Calculated properties

When palladium replacing ruthenium (PdRu) (site 1 of 2) in Ru-Co-Ni-Al compound Ru₂CoNiAl₄ [#123] (1 in 8) is calculated with DFT (PBEsol), the substitution energy E_sub is -0.32 eV.

We ran HSE12 on the (010) face of calcium platinum silicide CaPtSi [#62] (8.7 Å film) and found that its density of electronic states g(E) within roughly 0.2 eV on either side of the Fermi level is 0.297 states/eV per atom.

When Heusler FeCo₂Ga is calculated with BEEF-vdW, the density of electronic states g(E) within roughly 0.4 eV on either side of the Fermi level is 0.424 states/eV per atom, the spin polarisation in the vicinity of the Fermi level is -1.15 % and the highest spin moment of any atom is 2.756 μB.

We ran AM05 on a neutral Sn vacancy (site 3 of 5) in La3ScSn12 [P4/mmm] (32-atom cell, from the pure elements) (remark: doubtful: it includes the strain energy of another functional's geometry) and found that its formation energy E_f is 1.08 eV.

We ran DFT-LDA on a 2D slab of tantalum selenide TaSe₂ [#187] (1 layer) and found that its density of electronic states g(E) within roughly 0.2 eV on either side of the Fermi level is 0.844 states/eV per atom.

When the calcium platinum phosphide CaPt₃P [#6] is calculated with DFT (r2SCAN), the density of electronic states g(E) within roughly 0.4 eV on either side of the Fermi level is 0.435 states/eV per atom.

When Cu substituting for Co in BaCoGa4 [Pmma] (1 in 4) is calculated with DFT-LDA, the density of electronic states g(E) within roughly 0.4 eV on either side of the Fermi level is 0.424 states/eV per atom.

We ran GAM on the (001) face of plutonium silicide PuSi [#62] (5.6 Å film) and found that its density of electronic states g(E) within roughly 0.2 eV on either side of the Fermi level is 2.982 states/eV per atom, its spin polarisation in the vicinity of the Fermi level is 86.07 % and its highest spin moment of any atom is 5.699 μB.